DFT results

| Crystal | Space group | Case | Theory | Remark | ε(+1/0) − Ev [eV] | Ec − ε(+1/0) [eV] |
|---|---|---|---|---|---|---|
| LiTaO3 | Pnma | F on O's site, site 4c at 0.39 0.25 0.69 | HSE06 | further charges may be stable | 4.24 | 0.00 |